Simulation summary

Crystal	Symmetry	Functional	Calculated band gap [eV]
tetragonal BaCaCu	#107	HSE	0.00